With r2SCAN, we obtain for Nb3SbH [P4_2/mmc] a theoretical band gap of 0.0 eV.
Calculations on Cu2Sn2O5 [P4/mmm] with r2SCAN+rVV10 yield a formation energy of -1.2 eV per atom.
With r2SCAN+U, we obtain for Au2ZrTiO5 [P-1] a volume of 13 Å³ per atom.
With r2SCAN+U, we obtain for CrTc2O2F7 [C2] a formation energy of -2.5 eV per atom.
Calculations on NiIn2O5 [C2/m] with r2SCAN+U yield a density of 6.65 g/cm³ and an energy above competing phases of 96 meV/atom.
Calculations on Co2FeRuS5 [C2/m] with r2SCAN+rVV10 yield a theoretical band gap of 0.0 eV.
With r2SCAN, we obtain for FeRuO4 [P2_1/c] (remark: not an altermagnet) a spin polarisation of a current along its best direction of 0.00 %, a largest altermagnetic splitting of 0.00 eV and a mean altermagnetic splitting of 0.000 eV.
Calculations on RuPd15Be16 [Fm-3m] with r2SCAN yield a volume of 11 Å³ per atom.